DFT results

r²SCAN+rVV10 gives the reaction MoO2Br2 → MoO2Br* + Br* at a full inhibitor layer of acetylacetone (enol) (bound by Hacac → C5H7O2* + ½ H2; 3.3 per nm²) on clean Mo(110) (in-plane cell area 1.54 nm²) (remark: not checked against measurements; from a constrained structure, not a true saddle; the inhibitors move aside, over an unknown barrier; the top may be a constrained point on the way into the layer) an apparent barrier (transition state vs. separated reactants) of 1.00 eV. r²SCAN+rVV10 gives the reaction Ru(tmm)(CO)3 → Ru(tmm)(CO)2* + CO* (Ru(tmm)(CO)3 = tricarbonyl(trimethylenemethane)ruthenium) at a full inhibitor layer of methanethiol (bound by MeSH → CH3S* + ½ H2; 6.2 per nm²) on clean TiN(100) (in-plane cell area 1.78 nm²) (remark: not checked against measurements; from a constrained structure, not a true saddle) an apparent barrier (transition state vs. separated reactants) of 1.17 eV, a reaction barrier from the adsorbed state of 1.64 eV and a ΔE$_{TS}$, inhibited minus uninhibited surface, each at its best site of 1.94 eV. optB88-vdW//r²SCAN+rVV10 predicts that the reaction Ru(EtCp)* + H2 → RuH* + EtCpH on amorphous Si3N4 with 4.3 NH2 and 4.3 NH per nm², carrying the product of N-H* + Ru(EtCp)(dmpd) → N-Ru(EtCp)* + Hdmpd (in-plane cell area 1.16 nm²) (remark: not checked against measurements; a lower path may exist; its edge-sharing tetrahedra may be unusually reactive; one patch of a glass that a learned potential made; the precursor's own reaction is doubtful; the reference surface relaxed to a lower form; the slab has a lower form; the surface rearranged as it relaxed) has an apparent barrier (transition state vs. separated reactants) of 0.70 eV. HSE06-D3(BJ)//r²SCAN+rVV10 predicts that the reaction MoCl5 → MoCl4* + Cl* at a full inhibitor layer of acetic acid (bound by AcOH + OH* → C2H3O2* + H2O; 5.4 per nm²) on amorphous Al$_{2}$O$_{3}$ surface bearing 7.2 OH groups per nm² (in-plane cell area 1.11 nm²) (remark: not checked against measurements; from a constrained structure, not a true saddle; one patch of a glass that a learned potential made; the reference layer relaxed to a lower form; the slab has a lower form) has an apparent barrier (transition state vs. separated reactants) of 2.45 eV, a reaction barrier from the adsorbed state of 3.67 eV and a ΔE$_{TS}$, inhibited minus uninhibited surface, each at its best site of 4.42 eV.